Simulation summary

Task: estimate the PBEsol result for rock-salt magnesium selenide.
Answer: hole mass (harmonic mean over directions) 0.344 m_e

Task: estimate the PBE result for anti-Ruddlesden-Popper Ca4Sb2O [I4/mmm].
Answer: theoretical smallest direct gap 1.181 eV

Q: What does PBEsol give for TiN (titanium nitride) [Fm-3m, no. 225] (constrained to the ZrN lattice)?
A: The elastic constant C44 is 128.4 GPa.

Task: estimate the PBE result for HfTi2O6 [C222, no. 21].
Answer: energy of formation -3.12 eV/atom

Task: estimate the B3LYP result for CsFeS2 [Immm, no. 71].
Answer: theoretical band gap 2.77 eV

Task: estimate the PBE result for a freestanding sheet of ordered W0.5Mo0.5Se2.
Answer: electron affinity 3.77 eV

Q: What does rev-vdW-DF2 give for a sheet of WSeTe (+4.8% biaxial strain in its plane) (remark: without LO-TO splitting)?
A: The top optical phonon is 258 cm-1.

Task: estimate the MACE-MPA-0+D3(BJ) (machine-learned potential) result for ordered LiTa0.5Nb0.5O3 [C2, no. 5] ([010] axis strained uniaxially by -2%).
Answer: energy relative to the unstrained cell 2.367 meV/atom and uniaxial stress, positive in tension -3.139 GPa

Task: estimate the revPBE result for RuCoAl2 [P4/mmm, no. 123].
Answer: energy of formation -0.60 eV/atom

Task: estimate the SevenNet-l3i5 (machine-learned potential) result for ScInSi2O7 [C2, no. 5] (-2% biaxial strain parallel to (010)).
Answer: volume 11.9 Å³/atom

Experiment gives Se (P3121) a C44 of 14.8 GPa (trigonal, single crystal, 298 K), a Poisson's ratio of 0.27 (trigonal, isotropic value calculated from elastic data), a longitudinal speed of sound of 3350 m/s, or 3.35 km/s (293 K) and a Debye temperature of 152.5 K (trigonal, single crystal, calorimetric). Experiment gives Se (amorphous) a transverse speed of sound of 0.96 km/s (290 K).
Task: estimate the PET-OMat-S (machine-learned potential) result for trigonal Se [P3121].
Answer: elastic constant C44 10.90 GPa, Poisson's ratio (Hill average) 0.203, longitudinal speed of sound in a polycrystal 1.951 km/s, transverse speed of sound in a polycrystal 1.191 km/s and elastic Debye temperature 126.3 K

Experiment gives Mo3Si (A15, Pm-3n) a density of 8.97 g/cm³ (X-ray).
Q: What does PBE give for Mo3Si (trimolybdenum silicide) [Fm-3m, no. 225]?
A: The density is 8.796 g/cm³, the mean distance to the nearest neighbour is 2.686 Å, the lattice constant a is 6.202 Å and the mean distance from the Mo site to its 8 nearest neighbours is 2.686 Å.

Task: estimate the LDA result for ordered Na0.5Li2.5As [P3m1, no. 156].
Answer: lowest optical phonon at the zone centre (negative if imaginary) 78.97 cm⁻¹

Q: What does r2SCAN give for InTiO3 [Pm-3m, no. 221]?
A: The density of states within about 0.2 eV of the Fermi level is 0.263 states/eV per atom.

Q: What does PBE give for ZrMoCN [P3m1, no. 156] (remark: without LO-TO splitting)?
A: The top optical phonon is 607 cm-1.

Task: estimate the PBEsol+D3 result for BaCd2Sb2 [P-3m1, no. 164].
Answer: density of states within about 0.2 eV of the Fermi level 0.047 states/eV per atom

Q: What does PBE give for RbYMo2O6 [P4/mmm] (on the lattice of RbYV2O6)?
A: The density of states at the Fermi level is 0.321 states/eV per atom.

Q: What does GW (G0W0@PBE) give for Al3As2Sb [P3m1, no. 156]?
A: The theoretical band gap is 1.38 eV.

Task: estimate the PW91 result for YInN2 [P4/mmm, no. 123] ([110] axis strained uniaxially by -2%).
Answer: theoretical band gap 0.00 eV

Q: What does PBEsol give for a freestanding sheet of InSe (indium monoselenide)?
A: The lattice constant a is 4.018 Å, the lattice constant b is 11.08 Å, the mean distance to the nearest neighbour is 2.650 Å and the height between the outermost atoms is 3.373 Å.

Task: estimate the MACE-MPA-0 (machine-learned potential) result for SrAl2TiO6 [Imm2, no. 44].
Answer: energy of formation -3.02 eV/atom

Q: What does LDA give for CoNi2Si6 [Immm] (-1% biaxial strain in the (001) plane)?
A: The density of states within about 0.2 eV of the Fermi level is 0.138 states/eV per atom, the energy relative to the unstrained cell is 2.852 meV/atom and the mean in-plane stress, positive in tension is -3.565 GPa.

Task: estimate the PBEsol result for RuAg [Cmmm] (at 9 GPa).
Answer: volume 14.5 Å³/atom

Task: estimate the PBEsol result for Zr4CAs4 [I4/mmm, no. 139] (2 GPa).
Answer: lattice constant a 4.617 Å, lattice constant c 21.27 Å, density 4.957 g/cm³, mean distance to the nearest neighbour 2.485 Å, shortest distance from As to its first shell of neighbours 2.570 Å and longest distance from As to its first shell of neighbours 2.812 Å